DFT results

| Compound | System | Functional | Remark | Result |
|---|---|---|---|---|
| amorphous InGaZnO₄ | O atom (bonded to 1 Ga and 3 Zn at 1.83 to 2.13 Å), defect-free quenched configuration #5 | HSE06 on r2SCAN geometries | such values missed their lab check; a learned potential made the glass | ¹⁷O quadrupole coupling constant (C_Q) -4.16 MHz |
| amorphous In-Ga-Zn oxide (In:Ga:Zn = 1:1:2) | O atom (bonded to 1 In and 3 Zn at 2.01 to 2.11 Å), defect-free, quenched sample 4 | HSE06 on r2SCAN geometries | such values missed their lab check; a learned potential made the glass | ¹⁷O quadrupole coupling constant (C_Q) -3.44 MHz |
| amorphous In-Zn oxide (In:Zn = 1:1) | O atom (bonded to 2 In and 1 Zn; 3.21 Å from the defect) at an O vacancy (charge 0; the missing O was bonded to 3 In; nearest metals In at 1.8 Å, In at 1.9 Å, In at 2.7 Å, Zn at 3.0 Å and Zn at 3.3 Å) | LAK on r2SCAN geometries | such values missed their lab check; a learned potential made the glass | ¹⁷O quadrupole coupling constant (C_Q) 3.60 MHz |
| amorphous 3:1:2 indium-gallium-zinc oxide | O atom (bonded to 1 In, 1 Ga and 2 Zn; 3.42 Å from the defect) at an O vacancy (charge +2; the missing O was bonded to 1 In, 1 Ga and 2 Zn; nearest metals Zn at 2.3 Å, In at 2.7 Å, Zn at 2.7 Å, Ga at 2.9 Å and Ga at 3.3 Å) | LAK on r2SCAN geometries | such values missed their lab check; a learned potential made the glass | ¹⁷O quadrupole coupling constant (C_Q) -2.56 MHz |
| amorphous In-Ga-Zn oxide (In:Ga:Zn = 10:1:1) | O atom (bonded to 2 In, 1 Ga and 1 Zn; 3.35 Å from the defect) at interstitial H (charge -1; as a hydroxyl; nearest metals In at 2.5 Å, In at 2.8 Å, In at 2.8 Å, Ga at 2.8 Å and Zn at 2.9 Å) | LAK on r2SCAN geometries | such values missed their lab check; a learned potential made the glass; it may ionize in a larger cell; metals trap two of the electrons, and in HSE06 such forms are almost never as stable as charge +1; includes a lasting rearrangement of the glass | ¹⁷O quadrupole coupling constant (C_Q) 1.82 MHz |
| amorphous 2:1:2 indium-gallium-zinc oxide | O atom (bonded to 1 In, 1 Ga and 2 Zn; 3.52 Å from the defect) at an O vacancy (charge 0; the missing O was bonded to 2 In and 2 Zn; nearest metals Zn at 1.6 Å, Zn at 1.7 Å, In at 1.9 Å, In at 2.6 Å and Ga at 3.4 Å) | DFT-r2SCAN | such values missed their lab check; a learned potential made the glass | ¹⁷O quadrupole coupling constant (C_Q) 1.79 MHz; EFG asymmetry parameter η 0.28 |
| amorphous 1:1:4 indium-gallium-zinc oxide | O atom (bonded to 1 In and 2 Ga; 3.02 Å from the defect) at an O vacancy holding one H (charge +1; as H on metal; the missing O was bonded to 1 Ga and 2 Zn; nearest metals Zn at 1.9 Å, Ga at 1.9 Å, Zn at 2.3 Å, Zn at 3.5 Å and In at 3.6 Å) | HSE06 on r2SCAN geometries | such values missed their lab check; a learned potential made the glass | ¹⁷O quadrupole coupling constant (C_Q) 5.32 MHz |
| In-Zn-O in the amorphous phase (In:Zn at. ratio 1:3) | O atom (bonded to 2 In and 2 Zn at 1.97 to 2.21 Å), defect-free quenched configuration #2 | HSE06 on r2SCAN geometries | such values missed their lab check; a learned potential made the glass; the sign means little, as η is near 1 | ¹⁷O quadrupole coupling constant (C_Q) -2.66 MHz |
| In-Ga-O in the amorphous phase (In:Ga at. ratio 1:1) | O atom (bonded to 4 In; 3.19 Å from the defect) at an O vacancy (charge +2; the missing O was bonded to 4 In; nearest metals In at 2.1 Å, In at 2.2 Å, In at 2.5 Å, In at 2.7 Å and Ga at 3.7 Å) | DFT-r2SCAN | such values missed their lab check; a learned potential made the glass | ¹⁷O quadrupole coupling constant (C_Q) 3.83 MHz; EFG asymmetry parameter η 0.51 |
| amorphous Ga-Zn oxide (Ga:Zn = 2:1) | O atom (bonded to 3 Ga; 3.48 Å from the defect) at an O vacancy holding one H (charge +1; as H on metal; the missing O was bonded to 2 Ga and 1 Zn; nearest metals Ga at 1.8 Å, Zn at 2.2 Å, Ga at 2.8 Å, Ga at 3.1 Å and Ga at 3.3 Å) | LAK on r2SCAN geometries | such values missed their lab check; a learned potential made the glass | ¹⁷O quadrupole coupling constant (C_Q) 4.86 MHz |
| In-Ga-O in the amorphous phase (In:Ga at. ratio 2:1) | O atom (bonded to 3 In; 2.89 Å from the defect) at interstitial H (charge -1; as H on metal; nearest metals In at 1.9 Å, In at 1.9 Å, In at 2.8 Å, In at 3.0 Å and In at 3.3 Å) | DFT-r2SCAN | such values missed their lab check; a learned potential made the glass; usually not the lowest form at this charge; includes a lasting rearrangement of the glass | ¹⁷O quadrupole coupling constant (C_Q) 5.16 MHz; EFG asymmetry parameter η 0.32 |
| amorphous In-Ga-Zn oxide (In:Ga:Zn = 5:1:3) | O atom (bonded to 2 In and 1 Zn; 2.33 Å from the defect) at an O vacancy (charge 0; the missing O was bonded to 2 In, 1 Ga and 1 Zn; nearest metals In at 1.6 Å, In at 2.0 Å, Zn at 2.5 Å, Ga at 2.8 Å and Zn at 3.6 Å) | DFT-r2SCAN | such values missed their lab check; a learned potential made the glass; the sign means little, as η is near 1 | ¹⁷O quadrupole coupling constant (C_Q) 3.08 MHz; EFG asymmetry parameter η 0.90 |
| amorphous In-Zn oxide (In:Zn = 2:1) | O atom (bonded to 2 In and 1 Zn; 3.87 Å from the defect) at an O vacancy (charge 0; the missing O was bonded to 3 In; nearest metals In at 1.7 Å, In at 1.8 Å, In at 2.8 Å, In at 3.3 Å and In at 3.7 Å) | HSE06 on r2SCAN geometries | such values missed their lab check; a learned potential made the glass | ¹⁷O quadrupole coupling constant (C_Q) 5.10 MHz |
| amorphous 2:2:1 indium-gallium-zinc oxide | O atom (bonded to 3 Ga at 1.85 to 2.04 Å), defect-free quenched configuration #6 | LAK on r2SCAN geometries | such values missed their lab check; a learned potential made the glass; the sign means little, as η is near 1 | ¹⁷O quadrupole coupling constant (C_Q) 4.86 MHz |
| Ga-Zn-O in the amorphous phase (Ga:Zn at. ratio 5:1) | O atom (bonded to 2 Ga and 1 Zn; 2.76 Å from the defect) at interstitial H (charge +1; as a hydroxyl; nearest metals Ga at 2.4 Å, Zn at 2.4 Å, Ga at 2.6 Å, Ga at 3.1 Å and Ga at 3.2 Å) | HSE06 on r2SCAN geometries | such values missed their lab check; a learned potential made the glass; the sign means little, as η is near 1 | ¹⁷O quadrupole coupling constant (C_Q) 5.51 MHz |
| amorphous 2:1:1 indium-gallium-zinc oxide | O atom (bonded to 2 In, 1 Ga and 1 Zn; 2.99 Å from the defect) at interstitial H (charge +1; as a hydroxyl; nearest metals Ga at 2.5 Å, Zn at 2.6 Å, In at 2.7 Å, Zn at 2.8 Å and In at 3.0 Å) | LAK on r2SCAN geometries | such values missed their lab check; a learned potential made the glass; includes a lasting rearrangement of the glass | ¹⁷O quadrupole coupling constant (C_Q) 2.15 MHz |
| In-Ga-O in the amorphous phase (In:Ga at. ratio 1:2) | O atom (bonded to 2 In and 2 Ga; 3.79 Å from the defect) at interstitial H (charge -1; as a hydroxyl; nearest metals In at 2.6 Å, In at 2.7 Å, Ga at 2.9 Å, Ga at 3.0 Å and Ga at 3.2 Å) | DFT-r2SCAN | such values missed their lab check; a learned potential made the glass; metals trap two of the electrons, and in HSE06 such forms are almost never as stable as charge +1; includes a lasting rearrangement of the glass | ¹⁷O quadrupole coupling constant (C_Q) 1.98 MHz; EFG asymmetry parameter η 0.10 |
| amorphous 1:4:1 indium-gallium-zinc oxide | O atom (bonded to 1 In and 2 Ga; 3.60 Å from the defect) at interstitial H (charge +1; as a hydroxyl; nearest metals Ga at 2.4 Å, Ga at 2.5 Å, Ga at 2.6 Å, Ga at 2.6 Å and In at 2.7 Å) | HSE06 on r2SCAN geometries | such values missed their lab check; a learned potential made the glass | ¹⁷O quadrupole coupling constant (C_Q) 4.08 MHz |
| amorphous 3:1:1 indium-gallium-zinc oxide | O atom (bonded to 3 In and 1 Zn; 3.68 Å from the defect) at an O vacancy (charge +2; the missing O was bonded to 2 In and 2 Zn; nearest metals Zn at 2.2 Å, In at 2.4 Å, In at 2.5 Å, Zn at 2.7 Å and Ga at 3.4 Å) | LAK on r2SCAN geometries | such values missed their lab check; a learned potential made the glass | ¹⁷O quadrupole coupling constant (C_Q) -2.94 MHz |
| amorphous In-Ga-Zn oxide (In:Ga:Zn = 1:3:6) | O atom (bonded to 1 In and 3 Zn at 1.92 to 2.13 Å), defect-free, quenched sample 4 | r2SCAN with semicore states | such values missed their lab check; a learned potential made the glass | ¹⁷O quadrupole coupling constant (C_Q) -3.22 MHz |
| amorphous In-Ga oxide (In:Ga = 3:1) | O atom (bonded to 4 In; 2.85 Å from the defect) at an O vacancy holding one H (charge -1; as H on metal; the missing O was bonded to 3 In and 1 Ga; nearest metals In at 2.0 Å, Ga at 2.1 Å, In at 2.5 Å, In at 3.3 Å and In at 3.6 Å) | DFT-r2SCAN | such values missed their lab check; a learned potential made the glass; it may ionize in a larger cell; metals trap two of the electrons, and in HSE06 such forms are almost never as stable as charge +1; includes a lasting rearrangement of the glass | ¹⁷O quadrupole coupling constant (C_Q) -2.09 MHz; EFG asymmetry parameter η 0.34 |
| amorphous In2O3 | O atom (bonded to 4 In; 3.11 Å from the defect) at an O vacancy (charge +2; the missing O was bonded to 3 In; nearest metals In at 2.1 Å, In at 2.1 Å, In at 2.3 Å, In at 3.5 Å and In at 3.6 Å) | DFT-r2SCAN | such values missed their lab check; a learned potential made the glass; includes a lasting rearrangement of the glass; the sign means little, as η is near 1 | ¹⁷O quadrupole coupling constant (C_Q) -1.80 MHz; EFG asymmetry parameter η 0.99 |